According to RPBE, B diffusion along the Σ11 (332)[1-10] symmetric tilt grain boundary in bcc W (remark: the same calculation in r2SCAN missed its lab check) has a ΔE_seg (reference: most stable solute site in bulk W, negative = segregation favored) of -2.74 eV.